Calculated properties

Ti3CrN4 (Pm-3m) by BEEF-vdW (remark: doubtful: the cell and its end members may not have kept one structure) -> mixing enthalpy with respect to Fm$\bar{3}$m TiN and Fm$\bar{3}$m CrN -25.25 meV atom⁻¹